Calculated properties

CaPt3Si (calcium platinum silicide) (I4mm) by DFT (LDA) => formation energy per atom -0.95 eV/atom
Hf-W-Al compound Hf2WAl3 (R-3m) by AM05 => formation energy per atom -0.34 eV/atom
Mg-La-Cu compound MgLaCu2 (R-3m) by DFT (r2SCAN) => formation energy per atom -0.15 eV/atom
Pt-Zn-Al compound Pt2ZnAl (P4/mmm) by AM05 => formation energy per atom -0.79 eV/atom
Sr5BaSSe3Te2 (Cm) by WC (remark: doubtful: it includes the strain energy of another functional's geometry) => formation energy per atom -1.96 eV/atom
3R-WSe2 (R3m) by optB88-vdW => formation energy per atom -0.54 eV/atom; vs expt.: WSe2 (P63/mmc): formation enthalpy = -185.3 kJ/mol, or -0.6402 eV/atom (298 K)
Sr2As2O2Te2Se (C2/m) by DFT (r2SCAN) => formation energy per atom -1.49 eV/atom
CaPdTe (calcium palladium telluride) (P-6m2) by DFT (r2SCAN) => formation energy per atom -1.18 eV/atom